DFT results

ZrTiMo2Si8 (space group Pm)
functional: PET-OMAD-S (machine-learned potential)
ΔEf: -0.49 eV/atom

rutile-type WO2
functional: GGA-PBE
ΔEf: -1.85 eV/atom
observed: WO2 (P21/c): formation enthalpy = -570 kJ/mol (298 K)

BN (space group P63/mmc)
functional: GGA-PBE
ΔEf: 0.58 eV/atom
observed: BN (hexagonal, P63/mmc): formation enthalpy = -254.4 kJ/mol, or -1.318 eV/atom (298 K)

HfAl2SrO6 (space group Imm2, no. 44)
functional: GGA-PBEsol
ΔEf: -3.17 eV/atom

MoSnS3Se (space group P3m1, no. 156)
functional: vdW-DF
ΔEf: -0.53 eV/atom

Sn8AuPd (space group C222, no. 21)
functional: PET-MAD-S 1.6 (machine-learned potential)
ΔEf: -0.06 eV/atom

Bi2PbSnO6 (space group R-3)
functional: GGA-PBE
ΔEf: -1.27 eV/atom

LuYN2 (space group P4/mmm, no. 123)
functional: PET-MAD-S 1.6 (machine-learned potential)
ΔEf: -2.05 eV/atom